Computed values

P on Si's site with added H near the interface of SiO2 on Si(001) (3.7 Å into the Si from interface 1) was studied in r2SCAN (remark: one site in one model; a metastable level in HSE06; its depth differs with its charge; the same calculation in HSE06 missed its lab check), where its defect level (+1/0) above E_V of silicon equals 0.00 eV.